DFT results

Calculations on the neutral point defect V_{Ni} (site 1 of 3) in Ni7Sc (P-6m2) (24-atom cell, Sc-rich growth conditions) with hybrid DFT (HSE06) (remark: doubtful: it includes the strain energy of another functional's geometry) yield an energy of formation of 1.3 eV.